Calculated properties

β-BaZn₂As₂
functional: r2SCAN meta-GGA
DOS within ~0.4 eV of EF: 0.036 states/eV per atom